Computed values

With r²SCAN+rVV10, we obtain for a-B₀.₃₃Si₀.₃₁Ca₀.₂₇Al₀.₀₉O₁.₅₂ (remark: a learned potential made the glass) an average bond length of 1.877 angstrom and an E_form of -2.985 eV per atom. Calculations on amorphous silicon calcium boron oxynitride (Ca/(Si+Ca+B) = 0.37, B/(Si+Ca+B) = 0.09, N/(N+O) = 0.43) with r²SCAN+rVV10 (remark: a learned potential made the glass) yield an average bond length of 2.043 angstrom and an E_form of -2.287 eV per atom. With r²SCAN+rVV10, we obtain for a-Si₀.₅₂Ba₀.₃B₀.₁₈O₁.₆₁ (remark: a learned potential made the glass) an average bond length of 2.140 angstrom and an E_form of -3.034 eV per atom. With r²SCAN+rVV10, we obtain for amorphous silicon boron magnesium oxynitride (B/(Si+B+Mg) = 0.31, Mg/(Si+B+Mg) = 0.14, N/(N+O) = 0.06) (remark: a learned potential made the glass) an average bond length of 1.634 angstrom and an E_form of -2.697 eV per atom. With r²SCAN+rVV10, we obtain for amorphous silicon calcium boron oxynitride (Ca/(Si+Ca+B) = 0.39, B/(Si+Ca+B) = 0.1, N/(N+O) = 0.18) (remark: a learned potential made the glass) an average bond length of 2.016 angstrom and an E_form of -2.757 eV per atom. With r²SCAN+rVV10, we obtain for amorphous aluminum barium boron oxynitride (Ba/(Al+Ba+B) = 0.24, B/(Al+Ba+B) = 0.06, N/(N+O) = 0.49) (remark: a learned potential made the glass) an average bond length of 2.202 angstrom and an E_form of -2.182 eV per atom. With r²SCAN+rVV10, we obtain for amorphous Sr31B28Al23Si18 oxynitride with 42% N (remark: a learned potential made the glass) an average bond length of 2.104 angstrom and an E_form of -2.258 eV per atom. Calculations on amorphous Si53Ba31B16 oxynitride with 38% N with r²SCAN+rVV10 (remark: a learned potential made the glass) yield an average bond length of 2.208 angstrom and an E_form of -2.309 eV per atom. With r²SCAN+rVV10, we obtain for amorphous Si52Sr38B10 oxide (remark: a learned potential made the glass) an average bond length of 2.111 angstrom and an E_form of -3.105 eV per atom. With r²SCAN+rVV10, we obtain for amorphous boron barium yttrium oxynitride (Ba/(B+Ba+Y) = 0.24, Y/(B+Ba+Y) = 0.1, N/(N+O) = 0.43) (remark: a learned potential made the glass) an average bond length of 2.158 angstrom and an E_form of -2.131 eV per atom. With r²SCAN+rVV10, we obtain for amorphous silicon magnesium boron oxynitride (Mg/(Si+Mg+B) = 0.24, B/(Si+Mg+B) = 0.23, N/(N+O) = 0.15) (remark: a learned potential made the glass) an average bond length of 1.717 angstrom and an E_form of -2.560 eV per atom.